Calculated properties

PET-OMat-S (machine-learned potential) run on Ni3ZnAg2Cu9 (space group Cm) (remark: without LO-TO splitting) finished: highest phonon wavenumber at q = 0 (without LO–TO splitting) = 256 cm⁻¹
DFT-PBEsol run on tetragonal Zn₂ScPN₄ (space group I4̄) (remark: without LO-TO splitting) finished: highest phonon wavenumber at q = 0 (without LO–TO splitting) = 862 cm⁻¹
PET-MAD-S 1.6 (machine-learned potential) run on Pd6SiC2 (space group P-6) (remark: without LO-TO splitting) finished: highest phonon wavenumber at q = 0 (without LO–TO splitting) = 430 cm⁻¹
MACE-MPA-0+D3(BJ) (machine-learned potential) run on orthorhombic SnClF₃ (space group Cmcm), at p = 4 GPa (remark: without LO-TO splitting) finished: highest phonon wavenumber at q = 0 (without LO–TO splitting) = 646 cm⁻¹
AM05 run on tetragonal SrCaSn₂O₆ (space group P4/mmm) (remark: without LO-TO splitting) finished: highest phonon wavenumber at q = 0 (without LO–TO splitting) = 814 cm⁻¹
DFT-PBEsol run on zinc-blende SiSn, ε_biax = +1.5% in the (111) plane, all other strains zero (remark: without LO-TO splitting) finished: highest phonon wavenumber at q = 0 (without LO–TO splitting) = 337 cm⁻¹
PET-OMat-S (machine-learned potential) run on GeC (space group P3m1) (remark: without LO-TO splitting) finished: highest phonon wavenumber at q = 0 (without LO–TO splitting) = 751 cm⁻¹
MACE-MPA-0 (machine-learned potential) run on Mo2CrRhN (space group P4/mmm) (remark: without LO-TO splitting) finished: highest phonon wavenumber at q = 0 (without LO–TO splitting) = 470 cm⁻¹